Calculated properties

Calculations on Mg on Zn's site next to N on O's site in InGaZnO4 [P2/m] (with its cations ordered, on the O site with 2 Ga + 2 Zn neighbours at a mean 1.99 Å, net spin 1 μB at charge +2 and 0 μB at charge +1, in a metastable form at charge +1) with DFT-r2SCAN (remark: one charge is never the lowest (negative U); the pair isn't bound at some charges) yield a mass-weighted lattice relaxation ΔQ between the +2 and +1 charge states of 2.84 amu^½ Å and a largest atom displacement on changing charge state, +2/+1 of 0.20 angstrom.